Crystal & System & Theory & Remark & Cation–anion polar displacement along the film normal in cation plane 7 [Å] & Cation–anion polar displacement along the film normal in cation plane 8 [Å] & Cation–anion polar displacement along the film normal in cation plane 9 [Å] & Cation–anion polar displacement along the film normal in cation plane 10 [Å] & Cation–anion polar displacement along the film normal in cation plane 11 [Å] & Cation–anion polar displacement along the film normal in cation plane 12 [Å] \\
\hline
a shorted capacitor of tetragonal (P4mm) PbTiO3 (001) between Pt(001) electrodes & 17 cation planes thick, ending in TiO2, fcc Pt strained to fit the film, abrupt single-domain model, with Nb in place of all the outermost cations at its top interface, polarized away from the top interface, planes counted from the interface that the polarization points away from & r2SCAN+rVV10 & not checked against measurements & 0.35 & 0.49 & 0.35 & 0.49 & 0.35 & 0.49 \\
shorted SrRuO$_{3}$(001)/BaTiO$_{3}$(001)/SrRuO$_{3}$(001) MFM stack (tetragonal P4mm ferroelectric, RuO$_{2}$ electrode termination) & 17 cation planes thick, ending in BaO, cubic perovskite SrRuO3 strained to fit the film, abrupt single-domain model, with Sr in place of all the outermost cations at its top interface, polarized toward the top interface, planes counted from the interface that the polarization points away from & r2SCAN+rVV10 & not checked against measurements & 0.07 & 0.09 & 0.07 & 0.09 & 0.07 & 0.09 \\